DFT results

Calculations on triclinic C₁₅H₁₀N₂OS in P1̄, #2 with r²SCAN+rVV10 yield an electrons per atom (filled shells, N 2p) of 3.5, a band centre from the valence band top (filled shells, N 2p) of -3.82 eV, an electrons per atom (filled shells, S 3p) of 3.9 and a band centre from the valence band top (filled shells, S 3p) of -3.05 eV.
With r²SCAN+U shifted to the HSE06 gap, we obtain for rhombohedral Sr₂MnB₂O₆ in R3̄m, #166 a refractive index at long wavelengths of 1.77, an electronic permittivity of 3.12, a refractive index at 589 nm of 1.79, a birefringence at long wavelengths of 0.067, a birefringence at 589 nm of 0.071 and a Abbe number of 52.
With DFT (r2SCAN), we obtain for cubic AlMo₆Ge in Pm3̄, #200 a mean Bader charge (Mo) of -0.09 e, a mean Bader charge (Al) of 1.21 e and a mean Bader charge (Ge) of -0.66 e.
Calculations on tetragonal Ga₄MgSc₅ in P4/mmm, #123 with DFT (r2SCAN) yield an elastic constant (C11) of 93.9 GPa, an elastic constant (C12) of 68.5 GPa, an elastic constant (C13) of 63.8 GPa, an elastic constant (C33) of 88.5 GPa, an elastic constant (C44) of 74.8 GPa and an elastic constant (C66) of 67.3 GPa.
Calculations on Li2CuIBr2 in Cmc21 with r²SCAN+rVV10 yield a calculated band gap of 2.92 eV.
With r²SCAN+rVV10, we obtain for triclinic YPSe₃S in P1̄, #2 a field gradient Vzz (Y) of -2.48 ×10²¹ V/m², a field gradient's asymmetry (Y) of 0.99, a field gradient Vzz (P) of -1.66 ×10²¹ V/m², a field gradient's asymmetry (P) of 0.44, a field gradient Vzz (S) of 17.5 ×10²¹ V/m² and a field gradient's asymmetry (S) of 0.08.
With r²SCAN shifted to the HSE06 gap, we obtain for rhombohedral GaAuS₂ in R3̄m, #166 a calculated onset above band gap of 0.94 eV, an onset of direct absorption at 10 per μm of 2.99 eV, a direct absorption at 589 nm of 0.00 per μm and an efficiency of an ideal solar cell 0.5 μm thick by direct absorption of 7.4 %.
With DFT (r2SCAN), we obtain for monoclinic AuTi₃C in P2₁/m, #11 a field gradient Vzz (C) of 0.38 ×10²¹ V/m² and a field gradient's asymmetry (C) of 0.80.